DFT results

[r²SCAN + T-matrix and Boltzmann transport] 3C-CSi (F4̄3m), platinum interstitial defect (Ptᵢ), charge state +2, free-carrier scattering neglected, defect concentration 1 × 10²⁰ cm⁻³ (remark: this method missed its lab check on dopants that give free carriers; the defect's scattering is probably a little low; may not be converged in the phonon mesh): lattice thermal conductivity at 300 K (free paths limited by boundaries to 20 nm) = 26.5 W/(m K), lattice thermal conductivity at 300 K (free paths limited by boundaries to 100 nm) = 51.7 W/(m K), lattice thermal conductivity at 300 K (free paths limited by boundaries to 1000 nm) = 73.9 W/(m K)
[HSE06 (partly with r²SCAN force constants) + T-matrix and Boltzmann transport] GaInO₄Zn (R3m), substitutional gadolinium on the zinc site (Gd_Zn), ordered cell, q = +1, no phonon-electron scattering, n_def = 1e20 cm⁻³, isotropic average (remark: the same calculation in r2SCAN missed its lab check on dopants that give free carriers; the real, disordered material conducts heat much less well): lattice thermal conductivity at 300 K (with only the defect's mass change) = 20.1 W/(m K)
[r²SCAN + T-matrix and Boltzmann transport] GaN, substitutional palladium on the gallium site (Pd_Ga), defect conc. 1E20/cm³, zero charge, 3 unpaired e⁻, directional avg. (remark: this method missed its lab check; leaves out scattering by the defect's spin or reorientation): lattice thermal conductivity at 300 K (with only the defect's mass change) = 184 W/(m K), lattice thermal conductivity at 300 K (with only the defect's force-constant change) = 149 W/(m K)
[PBEsol (partly with r²SCAN force constants) + T-matrix and Boltzmann transport] bixbyite In₂O₃, substitutional chromium on the indium site (Cr_In), In site with C2 symmetry, neutral charge state, 3 unpaired electrons (remark: the same calculation in r2SCAN missed its lab check; leaves out scattering by the defect's spin or reorientation; sensitive to a small gap between the defect's levels): lattice thermal conductivity at 300 K (1e17 defects/cm³) = 12.8 W/(m K), lattice thermal conductivity at 300 K (1e18 defects/cm³) = 12.8 W/(m K), lattice thermal conductivity at 300 K (1e19 defects/cm³) = 12.7 W/(m K), lattice thermal conductivity at 300 K (1e20 defects/cm³) = 12.2 W/(m K), lattice thermal conductivity at 300 K (1e21 defects/cm³) = 9.63 W/(m K)